Simulation summary

r2SCAN+rVV10 gives the reaction Al(CH3)2* → AlCH3* + CH3* (decomposition of an adsorbed fragment; the group's CH3 moves to a surface In atom that is bonded to its site, and its Al atom bonds to a surface As atom that is two bonds from its site) at two bonded surface atoms (In-CH3 and As-Al(CH3)2) on otherwise clean InAs(110) surface (1.57 nm² slab cell) (remark: the surface rearranged as it relaxed) a zero point energy correction to the activation barrier from the path's start of -0.01 eV and a change in the calculated reaction energy on including ZPE of 0.00 eV.
r2SCAN on PBEsol geometries gives amorphous Ru72Al18C10 (melt-quenched) (remark: some light atoms bonded to each other; a learned potential made the glass) a g(E_F) of 0.79 states/(eV atom).
HSE06 ΔSCF on r2SCAN geometries gives an O atom (neighbours Zn at 1.86 Å (which has 4 O), Ga at 1.89 Å (5 O), Ga at 1.92 Å (5 O)) in amorphous ternary oxide containing gallium and zinc in a mole ratio of 2 to 1 (defect-free, melt-quenched sample 5) (remark: not checked against measurements; a learned potential made the glass) an E_B(O 1s) − ⟨E_B(O 1s, defect-free film)⟩ of -0.29 eV.
PBE0-D3(BJ)//ωB97X-D3(BJ) gives the reactant complex of the gas-phase protolysis MoCp2Cl2 + HCOOH → Mo(HCOO)Cp2Cl + HCl (spin-zero state) (remark: not checked against measurements) a ΔH(298 K) relative to separated reactants of -54.1 kJ mol⁻¹.
PBE0-D3(BJ)/SMD//B3LYP-D4 gives aqueous-phase Si-N cleavage by HF + HCl in Si(NH2)F2-NHSiH3 (SiN cluster model) (3 extra explicit H2O, [preassociated etchant] = 1 M, associative mechanism) (remark: this method missed its lab check; the change with temperature is unreliable; probably overstates the barrier, as another protonated group would leave first; ωB97M-V's Si-N barriers are far below those from measured etch rates) a log₁₀(k_TST/s⁻¹) per bond (80 °C, [preassociated etchant] = 1 M) of 4.6.
r²SCAN gives Ta substituting for Co at the coincidence interface of Si-terminated CoSi2(111) with Ta-terminated WC-type TaN(0001) (one solute per 0.86 nm² of interface, lattice-matched at 7:12 surface cells with a 10.9° twist, mismatch strain of -2.2% and -2.2% taken up by TaN) (remark: not checked against measurements; an idealized interface, with no sites tried inside the TaN; the conductor would break within itself first) a free-surface segregation energy from its most stable form, off the lattice sites beside an empty Co site, in bulk CoSi2 (negative if bound) (solute on the TaN fracture surface) of 0.51 eV.
ωB97M-V/C-PCM//B3LYP-D4 predicts that the aqueous Si(OSiH3)F2-OSiH3 + H3PO4 reaction (Si–O cleavage, SiO2 cluster model) (no additional explicit waters, 1 M etchant, associative pathway) (remark: this method missed its lab check; the change with temperature is unreliable) has a log10 of the per-bond transition state theory rate in s⁻¹ at 80 °C in 1 M etchant of 1.9 and a log10 of the per-bond transition state theory rate in s⁻¹ at 160 °C in 1 M etchant of 2.1.
r2SCAN ΔSCF on r2SCAN+rVV10 geometries predicts that an O atom (in CO; bonded to C, and to W of the surface) of the adsorbed product of the step Ni(CO)4 → Ni(CO)3* + CO* on uncovered (110) face of tungsten (θ = 0.88 nm⁻²) (remark: not checked against measurements; the product may have lower forms) has an O 1s BE shift (after adding the work function of the surface without adsorbates, reference: O attached to C in Ni(CO)4 vapor) of -4.38 eV, an O 1s BE shift, initial-state part (adsorbate-free surface WF added, reference: O bonded to C in gas-phase Ni(CO)4) of -0.79 eV and an O 1s BE shift due to final-state effects, referenced to O bound to C in Ni(CO)4 vapor (WF of the adsorbate-free surface added to the BE) of -3.59 eV.